rev-vdW-DF2 predicts that H2O(ads) → OH(ads) + H(ads) on Mo(321) at a C6H6 precoverage of 1.2 nm⁻² (1.67 nm² cell) (remark: not checked against measurements) has an energy of reaction with all species adsorbed separately of -1.64 eV. r2SCAN+rVV10//rev-vdW-DF2 gives the dissociation of adsorbed HCOOH into adsorbed CHOH and O on Ru(10-15) with 1.8 preadsorbed Cp ligands per nm² (1.69 nm² cell) (remark: not checked against measurements) an energy of reaction with all species adsorbed separately of -0.92 eV.